First-principles data

Q: What does GGA-PBEsol give for Na2GeS3 in Cmc21 (on the lattice of Ag2GeS3)?
A: The electron band mass is 1.06 mₑ.

Q: What does GGA-PBEsol give for In3Ga2AlP6 in P3m1?
A: The electron band mass is 0.10 mₑ.

Q: What does GGA-PBEsol give for tetragonal ZrHf3Se8 in P-42m?
A: The electron band mass is 0.34 mₑ.

Task: estimate the LAK result for trigonal AlNO4 in P3121.
Answer: electron band mass 0.54 mₑ

Task: estimate the revPBE+D3(BJ) result for LuGa2AlS6 in R3.
Answer: electron band mass 0.40 mₑ

Task: estimate the LDA result for tetragonal K2IBr in P4/mmm.
Answer: electron band mass 0.31 mₑ

Q: What does RPBE give for rhombohedral AlInO3 in R3c?
A: The electron band mass is 0.29 mₑ.

Q: What does GLLB-SC give for calcite-type MgCO3?
A: The electron band mass is 1.76 mₑ.

Task: estimate the GGA-PBEsol result for orthorhombic NbPb2ScO6 in Amm2 (-1% biaxial strain in the (001) plane) (remark: doubtful).
Answer: electron band mass 0.99 mₑ

Q: What does revTPSS give for monoclinic Al2Ga2InSb5 in Cm?
A: The electron band mass is 0.04 mₑ.

Q: What does r2SCAN+D4 give for TeBr2 in P42/mnm (at 2 GPa)?
A: The electron band mass is 0.38 mₑ.

Q: What does GGA-PBE give for Ba3SrTi2O8 in Amm2 (on the lattice of Ba3SrZr2O8) (remark: doubtful)?
A: The electron band mass is 0.76 mₑ.

Q: What does r2SCAN+D3(BJ) give for monoclinic CuC5N3H4S in P21 (at 6 GPa) (remark: doubtful)?
A: The electron band mass is 2.33 mₑ.

Task: estimate the PBE+D3(BJ) result for orthorhombic Li2AgF3 in Immm (at 4.5 GPa).
Answer: electron band mass 0.70 mₑ

Task: estimate the GGA-PBEsol result for orthorhombic Al6P5As in C222.
Answer: electron band mass 0.31 mₑ

Q: What does GGA-PBEsol give for a sheet of GaTe?
A: The electron band mass is 0.27 mₑ.

Task: estimate the PBE+D2 result for orthorhombic Si2GeO6 in C222 (at 20 GPa).
Answer: electron band mass 0.54 mₑ

Q: What does GGA-PBE give for monoclinic V3In3N8 in Pm?
A: The electron band mass is 1.35 mₑ.

Task: estimate the LDA result for orthorhombic Mg4Cd3O7 in Imm2 (-0.5% uniaxial strain along [010]).
Answer: electron band mass 0.23 mₑ

Task: estimate the PBE+D3 result for tetragonal ZnCdS2 in P-4m2.
Answer: electron band mass 0.14 mₑ

Task: estimate the GGA-PBEsol result for monoclinic SnCdO3 in C2/m (+0.8% biaxial strain in the (100) plane).
Answer: electron band mass 0.20 mₑ

Task: estimate the LDA result for trigonal Mo2SSe2Te in P3m1 (+1% biaxial strain in the (0001) plane).
Answer: electron band mass 0.66 mₑ

Q: What does GGA-PBEsol give for rhombohedral ScBN2 in R3m?
A: The electron band mass is 1.27 mₑ.

Task: estimate the GGA-PBEsol result for tetragonal Nb2SrO6 in P4/mmm (remark: doubtful).
Answer: electron band mass 0.39 mₑ

Q: What does LDA give for tetragonal Zn3S2Se in I-4m2?
A: The electron band mass is 0.14 mₑ.

Task: estimate the GGA-PBE result for wurtzite CdSe.
Answer: electron band mass 0.06 mₑ
Measurements on it find an electron mass of 0.13 m_e (mean value).

Task: estimate the revPBE result for rhombohedral PbHfZn2O6 in R3.
Answer: electron band mass 0.29 mₑ

Task: estimate the GLLB-SC result for cubic Zr3SiO8 in P-43m (+3.6% uniaxial strain along [110], other dimensions held).
Answer: electron band mass 2.60 mₑ

Q: What does r2SCAN+D3(BJ) give for calcite LuBO3 in R-3c (+1% biaxial strain in the (0001) plane)?
A: The electron band mass is 0.45 mₑ.

Q: What does RPBE give for rhombohedral Al3In2P2As3 in R3m (-1.5% biaxial strain in the (11-20) plane, other dimensions held)?
A: The electron band mass is 0.10 mₑ.

Q: What does PBEsol+D3(BJ) give for monoclinic SnSiO4 in C2 (at 1.5 GPa)?
A: The electron band mass is 0.87 mₑ.

Task: estimate the GGA-PBEsol result for a 2D sheet of HfSSe.
Answer: electron band mass 0.35 mₑ